Simulation summary

hybrid DFT (HSE06) gives orthorhombic PdCo (Pmma, no. 51) (at 20 GPa) a bulk elastic modulus of 233 GPa.

DFT-PBEsol gives Nb3PdO8 (Cm) (remark: without LO-TO splitting) a top zone-centre optical mode of 924 1/cm.

MACE-MPA-0 (machine-learned potential) gives YbFeIn5 (P4/mmm) (remark: not the ground state) an E_form of -0.13 eV/atom.

MS-PBEl gives Au6CdBi (Pmm2) a calculated band gap E_g of 0.00 eV.

DFT (LDA) gives monoclinic FeTlSe2 (C2/m, no. 12) (uniaxial strain ∥ [010]: -2%) (remark: not the ground state; doubtful) a DOS within ~0.2 eV of E_F of 0.675 states/eV per atom.

hybrid DFT (HSE06) predicts that rhombohedral Ti2YLiO6 (R3, no. 146) has a volume of 10.8 Å^3/atom.

AM05 predicts that tetragonal ZnNiFe2C (P4/mmm, no. 123) (spin-parallel state) has a calculated band gap E_g of 0.00 eV.

hybrid DFT (HSE06) gives FeB-type TiSi (Pnma, no. 62) a DOS within ~0.2 eV of E_F of 0.206 states/eV per atom.

DFT (LDA) gives tetragonal Ga2CuFe (P4/mmm, no. 123) (uniaxial strain ∥ [001]: +1.2%) (remark: doubtful: it relaxed to a cell whose proportions differ from the given one's by over 8%) a DOS within ~0.2 eV of E_F of 0.670 states/eV per atom, a Fermi-surface average of v_F of 3.689 10⁵ m/s, a maximum local spin moment of 0.000 μB, an energy relative to the unstrained structure of 0.701 meV atom⁻¹ and a longitudinal stress in uniaxial tension (+) or compression (−) of 1.232 GPa.

DFT (r2SCAN) gives Gd2Rh3Al (R-3m) a wavenumber of the lowest-lying optical phonon at the Brillouin zone centre (negative if imaginary) of 77.40 1/cm.

DFT (r2SCAN) predicts that orthorhombic HgSr2PAs (Cmc21, no. 36) has a wavenumber of the lowest-lying optical phonon at the Brillouin zone centre (negative if imaginary) of 47.80 1/cm.

DFT-PBEsol predicts that tetragonal Fe2VCSn (P4/mmm, no. 123) (remark: not the ground state) has a wavenumber of the lowest-lying optical phonon at the Brillouin zone centre (negative if imaginary) of 130.1 1/cm.